DFT results

An ordered alloy formed by replacing 1 out of every 4 As atoms with Sb in gallium arsenide [F-43m] (cell formula Ga4As3Sb, SG P-43m, charge 0, tensile axis [111], other σij = 0) was studied in r2SCAN meta-GGA, where its bond distance r_Ga–As (bond with the largest elongation, ε_tensile = 12.5%) equals 2.769 Å, its bond distance r_Ga–As (bond with the largest elongation, ε_tensile = 15%) equals 2.876 Å, its bond distance r_Ga–As (bond with the largest elongation, ε_tensile = 16.2%) equals 2.938 Å and its bond distance r_Ga–As (bond with the largest elongation, ε_tensile = 17.5%) equals 3.005 Å.